First-principles data

- CuZn$_{2}$AlSe$_{4}$ (I-42m, tetragonal): r2SCAN calculated smallest direct gap 1.47 eV
- ordered Ag$_{2}$Te$_{0.5}$Se$_{2.5}$ (I4/m, tetragonal): r²SCAN+rVV10 rigidity modulus 24 GPa, Young modulus 65 GPa
- AlN: Boltzmann equation in the hybrid HSE06 fractional contribution of the wave-like channel to κ$_{ph}$ at T = 300 K (BTE, HSE06 force constants) 0.03 %, ratio of maximum to minimum directional lattice thermal conductivity at 300 K from the Boltzmann transport equation with HSE06 1.12, LTC in the most thermally resistive direction at 300 K from the phonon Boltzmann equation at the HSE06 level 314.69 W/m·K, HSE06 mean relative line width of the phonon modes at 300 K from the Peierls-Boltzmann equation 0.19 %, average lattice thermal conductivity at 300 K (HSE06) 339.0 W/m·K [measured: thermal conductivity 285 W/(m K) (300 K)]
- MgAgAs-type ScAuSn: PBEsol, with HSE06's band energies relative contribution of acoustic modes to the resistivity of holes, to the nearest 5% 25 %, τ$_{m}$ (holes) 190 fs, mobility of holes along the most favourable axis, computed using full matrix elements 720 cm2/V·s, thermopower magnitude at a hole density of 10¹⁸ cm⁻³ from the same model 420 μV K⁻¹, density of states effective mass m*$_{d}$ of holes from HSE06 bands 0.80 m_e, weighted hole mobility μ(m*$_{DOS}$/m$_{e}$)^(3/2) 520 cm2/V·s
- C49 HfSi2 (Cmcm): r²SCAN+rVV10 calculated E$_{gap}$ 0.00 eV [measured: band gap 0 eV (metallic, no gap)]
- ZrSe$_{2}$S (P2$_{1}$/m, monoclinic): r²SCAN+rVV10 density 5.13 g cm⁻³, formation energy ΔE$_{cp}$ relative to the most competing phases -14 meV atom⁻¹, cohesive energy E$_{c}$ 4.95 eV/atom
- LaBO3 (Pnma), temperature: 600, carriers: electrons, doping: 19: r2SCAN longitudinal modulus C$_{L}$ as entered in AMSET 181 GPa
- AgSn$_{2}$As$_{3}$(021) (Cc, monoclinic): r²SCAN+rVV10 surface energy σ 0.60 J/m2
- chalcopyrite ZnSiP$_{2}$ (I-42d, tetragonal): r²SCANh net spin moment 0.00 μB per atom
- 2H-SiC: r2SCAN largest principal value of the r2SCAN BTE lattice thermal conductivity tensor at 300 K 501.60 W/m·K, r2SCAN isotope effect P = (κ$_{pure}$ − κ$_{nat}$)/κ$_{nat}$ on the lattice thermal conductivity at 300 K 12.7 %
- AlTe (P63/mmc): r²SCAN+rVV10 r2SCAN phonon thermal conductivity in the a direction at 300 K from Boltzmann transport theory 24.10 W/m·K, phonon thermal conductivity along b at 300 K from r²SCAN Boltzmann transport calculations 24.10 W/m·K, lattice thermal conductivity κ$_{L}$ in the c direction at 300 K from the phonon BTE with the r2SCAN functional 1.75 W/m·K, MFP below which phonons contribute 50% of κ$_{lat}$ at 300 K (r²SCAN, BTE) 100.8 nm, average lattice thermal conductivity κ$_{L}$ at 300 K without isotope scattering (Boltzmann transport equation, r2SCAN) 18.78 W/m·K, four-phonon contribution to the total scattering rate of heat-carrying phonons at 300 K (BTE, r2SCAN) 16.0 %
- CdAl$_{4}$As$_{4}$S(010) (Cm, monoclinic): r2SCAN IP 5.51 eV
- Co$_{5}$Al$_{6}$(100) (Immm, orthorhombic): r2SCAN work function Φ 4.70 eV
- YMgIn (P-62m, hexagonal): PBEsol ρ(300 K) 40.0 uOhm cm
- MoGe$_{2}$ (Pnma, orthorhombic): G₀W₀@r²SCAN G0W0 electron lifetime at 2 eV 14.2 fs, single-shot GW inelastic MFP of excited electrons at 2 eV 4.2 nm, single-shot GW inelastic MFP of excited electrons at 5 eV 1.1 nm, G0W0 hole lifetime at 2 eV 13.1 fs, G0W0 hole inelastic mean free path at 2 eV 3.0 nm
- Co5Os3 (Cmmm): r2SCAN largest local moment 1.97 μ_B, saturation magnetization 0.98 T, abs((N_↑ − N_↓)/(N_↑ + N_↓)) at E$_{F}$ 27 %, energy by which FM order is favored over the best competing order 25 meV per magnetic atom
- Mn$_{2}$Pt$_{9}$Sb (P4/mmm, tetragonal), gap: HSE06, wavelength: 248, period: 100, width: 30, height: 150: r²SCAN, with independent particles thin-film refractive index (n) at λ = 248 nm 1.44, film k at 248 nm 2.30
- Sc$_{2}$Cu$_{3}$Al$_{5}$ (Cmc2$_{1}$, orthorhombic): r2SCAN heat of formation -0.43 eV/atom
- MgZn2-type Na$_{2}$Ba: r2SCAN Drude plasma frequency calculated with r2SCAN 2.17 eV, electron-phonon resistivity at 77 K in the Ziman approximation 8.35 uOhm cm, Drude relaxation time at 300 K (r2SCAN) 27.7 fs, phonon-limited temperature coefficient of resistivity α (r2SCAN, 300 K) 0.341 % per K, r2SCAN electrical resistivity anisotropy ratio (max/min) 1.81, electrical resistivity due to phonon scattering at 300 K in the direction of highest conductivity, calculated with r²SCAN 31.88 uOhm cm
- Ni$_{7}$InAs$_{2}$ (I4/mmm, tetragonal): r²SCAN+rVV10, with independent particles film k at 193 nm 1.76, thin-film refractive index (n) at λ = 193 nm 1.78, thickness needed to block 193 nm light to OD 3 61 nm
- CaDy$_{4}$Zn$_{5}$ (P4/mmm, tetragonal): r2SCAN rigidity modulus 34 GPa, Young modulus 86 GPa
- CaCdSe$_{2}$ (Pmn2$_{1}$, orthorhombic): r²SCAN+rVV10 density 4.10 g cm⁻³, formation energy ΔE$_{cp}$ relative to the most competing phases 193 meV atom⁻¹, cohesive energy E$_{c}$ 3.58 eV/atom
- Ag$_{2}$CuMnO$_{4}$ (P2/m, monoclinic): Boltzmann equation in r²SCAN+U relative contribution of phonon coherences to the lattice thermal conductivity at 300 K (BTE, r2SCAN+U) 2.00 %, average frequency-normalised phonon broadening at 300 K at the r2SCAN+U level 1.4 %
- MgSbO$_{3}$ (R3, rhombohedral): r2SCAN net spin moment 0.00 μB per atom